Simulation summary

Q: What does Boltzmann equation in PET-OMat, on a structure that the potential relaxed and DFT didn't give for NiHfBr6 (nickel hafnium bromide) [#146] (temperature: 300) (remark: without scattering by spins)?
A: The mean lattice thermal conductivity at 300 K by the Boltzmann equation in a learned potential is 1.33 W/(m K), the lattice thermal conductivity in its best direction at 300 K by the Boltzmann equation in a learned potential is 1.93 W/(m K) and the mean lattice thermal conductivity with one isotope of each element at 300 K by the Boltzmann equation in a learned potential is 1.33 W/(m K).

Task: estimate the phonons at Γ and the response to a field (r2SCAN) result for Bi6MoO12 (bismuth molybdenum oxide) [#148].
Answer: static permittivity, as AMSET was given it 77.4 and polar phonon's effective energy 53 meV

Q: What does r²SCAN give for the Li-Cd compound LiCd7 [#225]?
A: The bulk modulus is 48 GPa.

Q: What does r²SCAN give for the (103) surface plane of Mo5GaC2 (molybdenum gallium carbide) [#71]?
A: The surface energy is 2.15 J/m2.

Task: estimate the r²SCAN result for TaIBr4 [#59].
Answer: density 4.14 g/cm³, energy above competing phases 34 meV/atom and cohesive energy 3.35 eV/atom

Q: What does r²SCAN give for the (041) surface plane of HfSe5 (hafnium selenide) [#63]?
A: The surface energy is 0.12 J/m2.

Task: estimate the r²SCAN result for W2C (tungsten carbide) [#162].
Answer: formation energy 0.01 eV/atom
When W2C (hexagonal) is measured, the formation enthalpy is -26.4 kJ/mol (298 K).

Task: estimate the r²SCAN result for the (100) surface of Li2Ni5O9 [P1] (remark: may be polar).
Answer: surface energy 1.15 J/m2

Task: estimate the r²SCAN result for Mn3N (manganese nitride) [#182].
Answer: shear modulus 77 GPa and Young's modulus 181 GPa

Task: estimate the PBEsol, with HSE06's band energies result for BaAg2O2 (barium silver oxide) [#141].
Answer: acoustic phonons' share of the electrons' resistance, to the nearest 5% 0.00 %, momentum relaxation time of electrons 7 fs, electron mobility from full matrix elements, along the best axis 27 cm²/(V s), size of the Seebeck coefficient with 10¹⁸ electrons per cm³, by that model 500 μV/K, electrons' density-of-states mass on HSE06's bands 1.31 mₑ and acoustic phonons' share of the holes' resistance, to the nearest 5% 5 %

Task: estimate the r²SCAN result for the (401) SbAs3Te6 surface [#8].
Answer: surface energy 0.08 J/m2

Q: What does GGA-PBEsol give for La4Bi3Te (lanthanum bismuth telluride) [#139]?
A: The formation energy is -1.22 eV/atom.

Task: estimate the phonons alone in PBEsol, at 300 K result for Er3CSe2 [#71].
Answer: mean free path of electrons at 300 K 5.2 nm

Task: estimate the Boltzmann equation in the hybrid HSE06 result for CuHg2AlS4 [I-4] (temperature: 300).
Answer: mean lattice thermal conductivity at 300 K by the Boltzmann equation in HSE06 1.31 W/(m K), lattice thermal conductivity in its worst direction at 300 K by the Boltzmann equation in HSE06 1.29 W/(m K), ratio of the best direction's lattice thermal conductivity to the worst's at 300 K by the Boltzmann equation in HSE06 1.02, mean width of the phonons, as a share of their frequency, at 300 K by the Boltzmann equation in HSE06 4.54 % and share of the lattice thermal conductivity that is tunnelling between modes at 300 K by the Boltzmann equation in HSE06 8.83 %

Q: What does r²SCAN give for Na2Te [Fm-3m]?
A: The bulk modulus is 21 GPa.

Q: What does GGA-PBEsol give for the (110) surface plane of Au-Tl compound AuTl8 [#139]?
A: The surface energy is 0.29 J/m2.

Q: What does r2SCAN+rVV10 give for Mg4TeSe3 [R3m]?
A: The magnetic moment is 0.00 μB/atom.

Task: estimate the HSE06+D3 result for Al2BiSb (aluminum bismuth antimonide) [#122].
Answer: calculated band gap 1.51 eV

Task: estimate the Boltzmann transport at a constant relaxation time (r2SCAN's bands fitted to HSE06's, with spin-orbit coupling) result for Rb2Te3 (rubidium telluride) [#62] (temperature: 600, bands: hse06, doping: 19).
Answer: Seebeck coefficient with 10¹⁹ holes per cm³ at 600 K from the bands alone 481 μV/K, conductivity mass with 10¹⁹ holes per cm³ at 600 K 1.73 mₑ, complexity factor with 10¹⁹ holes per cm³ at 600 K 1.3, peak power factor with holes at 600 K for 10 fs 16.5 μW/(cm K²), peak power factor with holes at 600 K for 10 fs along the best axis 26.1 μW/(cm K²) and ratio of the best axis's peak power factor with holes at 600 K to the worst axis's at that doping 9.1

Q: What does r²SCAN give for NaPtGaO4 [Imma]?
A: The electronic permittivity by r2SCAN is 5.27.

Q: What does Boltzmann equation in r2SCAN give for Gd6WO12 (gadolinium tungsten oxide) [#148]?
A: The share of the lattice thermal conductivity that is tunnelling between modes at 300 K by the Boltzmann equation in r2SCAN is 11.06 % and the mean width of the phonons, as a share of their frequency, at 300 K by the Boltzmann equation in r2SCAN is 2.57 %.

Task: estimate the r2SCAN, with independent particles result for TmHgO [P4/nmm].
Answer: film's extinction coefficient k at 248 nm 1.68 and film's refractive index n at 248 nm 1.29

Task: estimate the r2SCAN+U+rVV10 result for Sc2TiO5 (scandium titanium oxide) [#36].
Answer: volume 12.4 Å³/atom

Q: What does r²SCAN give for BaRu2Ge2 [Fddd]?
A: The calculated band gap is 0.00 eV.